{"formula": "TaS2", "case": "sheet, two layers, parallel, S over a hollow", "xc": "PBE+D3(BJ)", "work function [eV]": 5.92}
{"formula": "NbS2", "case": "free-standing 2D crystal, bilayer, 180° twist, S on top of S", "xc": "GGA-PBE", "work function [eV]": 5.48}